Ta-Ru-Cu compound TaRuCu₄ (F4̄3m) by AM05 -> computed bandgap 0.00 eV
TeOBr₂I₂ (C2/m) by r2SCAN+rVV10 -> ⟨d⟩ from the Te site to its 2 NNs 2.023 Å
L12 TaCo₃ (Pm3̄m) by PET-MAD-S 1.6 (machine-learned potential) -> lowest zone-center optical phonon frequency (negative if imaginary) 176.8 cm^-1
Sc2TeSe (P-6m2) by PBEsol+SOC -> near-Fermi-level density of states (DOS, window half-width ≈ 0.2 eV) 0.735 states/eV per atom, Fermi velocity averaged over the Fermi surface 2.795 10⁵ m/s
AlB₂N₃ (Cm), at 2.5 gigapascals by r2SCAN+rVV10 -> V/N 8.5 Å³/atom
Sr-In compound SrIn₅ (P6/mmm) by PET-OMAD-S (machine-learned potential) -> V/N 26.6 Å³/atom
CaMgH₂N₂ (Pnnm) by GGA-PBEsol (remark: doubtful: the cell and its end members may not have kept one structure) -> E_mix (ref. MgHN and CaHN, both Ama2) 72.00 meV atom⁻¹
Al5As4Sb (Imm2) by HISS -> computed bandgap 1.76 eV